Computed values

Within DFT-r2SCAN, IrO2F (Cc) is found to have a daylight through a 10 nm film of 69 %.
Within DFT-r2SCAN, SrPF (Cmcm) is found to have a daylight through a 10 nm film of 83 %.
Within r2SCAN+rVV10, GaSbS (Cmc21) is found to have a daylight through a 10 nm film of 57 %.
Within r2SCAN+rVV10, KLiLaTe4 (P4/nmm, No. 129) is found to have a daylight through a 10 nm film of 73 %.
Mg2GeBi (R3m, No. 160) was studied in r2SCAN+rVV10, where its daylight through a 10 nm film equals 35 %.
Sr2IrSbN (P4/mmm, No. 123) was studied in r2SCAN+rVV10, where its daylight through a 10 nm film equals 48 %.
Ba2Sb2Te (I4/mmm, No. 139) was studied in r2SCAN+rVV10, where its daylight through a 10 nm film equals 65 %.
Within DFT-r2SCAN, ZnAs (Cm) is found to have a daylight through a 10 nm film of 32 %.
Within DFT-r2SCAN, SrAgSi (P-6m2, No. 187) is found to have a daylight through a 10 nm film of 35 %.
ordered Ba1.5Ca0.5SbO3 (P-3m1, No. 164) was studied in DFT-r2SCAN, where its daylight through a 10 nm film equals 73 %.
Within DFT-r2SCAN, CaHg2 (P6/mmm, No. 191) is found to have a daylight through a 10 nm film of 45 %.
CaAs2 (Cmcm, No. 63) was studied in DFT-r2SCAN, where its daylight through a 10 nm film equals 44 %.
Sr2ZnSnN (P2_1/m, No. 11) was studied in r2SCAN+rVV10, where its daylight through a 10 nm film equals 42 %.
Within DFT-r2SCAN, Li2RhH4 (I4/mmm) is found to have a daylight through a 10 nm film of 55 %.
Nd2Te5 (Cmcm, No. 63) was studied in r2SCAN+rVV10, where its daylight through a 10 nm film equals 59 %.
Mg2RuSi (P63/mmc) was studied in DFT-r2SCAN, where its daylight through a 10 nm film equals 36 %.
Sr2RhSi3 (Fmmm) was studied in DFT-r2SCAN, where its daylight through a 10 nm film equals 46 %.
Within r2SCAN+rVV10, LaTe3 (Cmcm, No. 63) is found to have a daylight through a 10 nm film of 57 %.
CaPd2Al (R-3m, No. 166) was studied in DFT-r2SCAN, where its daylight through a 10 nm film equals 48 %.
Within r2SCAN+rVV10, LaRhBr (R-3m, No. 166) is found to have a daylight through a 10 nm film of 30 %.
SrPtSb (P6_3/mmc, No. 194) was studied in r2SCAN+rVV10, where its daylight through a 10 nm film equals 51 %.
Within DFT-r2SCAN, CrSnSeF2 (P4/mmm, No. 123) is found to have a daylight through a 10 nm film of 36 %.
Within DFT-r2SCAN, Li5Ni3N3 (P-62m, No. 189) is found to have a daylight through a 10 nm film of 48 %.
Within DFT-r2SCAN, Mg4RhIrGe2 (P-6m2, No. 187) is found to have a daylight through a 10 nm film of 29 %.
Within r2SCAN+rVV10, PtTeCl (P42/mmc) is found to have a daylight through a 10 nm film of 48 %.
Within r2SCAN+rVV10, InSbTe2 (P2_1/m, No. 11) is found to have a daylight through a 10 nm film of 20 %.
Within DFT-r2SCAN, Sc4GaGeN2 (P-6m2) is found to have a daylight through a 10 nm film of 32 %.
Sr2BiF2 (I4/mmm, No. 139) was studied in DFT-r2SCAN, where its daylight through a 10 nm film equals 84 %.
MgNiBN (P4/nmm, No. 129) was studied in DFT-r2SCAN, where its daylight through a 10 nm film equals 35 %.
Within r2SCAN+rVV10, SrCuAgSb2 (I-4m2, No. 119) is found to have a daylight through a 10 nm film of 32 %.
Ba2NiAsN (P4/mmm, No. 123) was studied in DFT-r2SCAN, where its daylight through a 10 nm film equals 52 %.
La4Sb3O4 (Amm2, No. 38) was studied in DFT-r2SCAN, where its daylight through a 10 nm film equals 61 %.